First-principles data

Sr2ZrTaO6 [Fm-3m], -1% uniaxial strain along [110] by DFT (r2SCAN) → volume 13.6 Å³ per atom
Pb₂Sn₂SeS₃ [Cmmm], ε_[001] = -0.5%, uniaxial by hybrid DFT (HSE06) → volume 26.1 Å³ per atom
C₁₆H₂₂Br₆F₂N₂Pb [P1̄] by HSE06+D3 → volume 12.8 Å³ per atom
CoPdSi [P4/nmm] by DFT (r2SCAN) → volume 13.5 Å³ per atom
Zr₄IrPdP₂ [Pm] by DFT (PBEsol) → volume 17.7 Å³ per atom
Ba₂Pd₂SeS₃ [Ima2] by DFT (PBEsol) → volume 25.4 Å³ per atom
VTiTaSi₃ [Imm2] by rev-vdW-DF2 → volume 16.0 Å³ per atom
MnNi₂ [Cmcm] by DFT (PBEsol) (remark: not the ground state) → volume 10.4 Å³ per atom